1. anatase (titanium dioxide), -1% biaxial strain parallel to (110): LDA (VWN) CBM effective mass 0.54 m0 [observed: unstrained TiO2 (anatase, I41/amd): electron mass = 1 m_e (smallest effective mass, slightly oxygen-deficient)]
2. LaNbO₄ (lanthanum niobate) (space group P4̄m2): TPSS (remark: doubtful) CBM effective mass 0.64 m0
3. Ga4SeTe5 (space group Cm), on the lattice of Sb4SeTe5: rev-vdW-DF2 mean NN distance 2.710 angstrom, mean Ga-site bond distance (CN = 5) 2.880 angstrom
4. ScCu₂InO₄ (space group C2/m), +1.2% biaxial strain parallel to (100): GGA-PBEsol calculated energy band gap 1.15 eV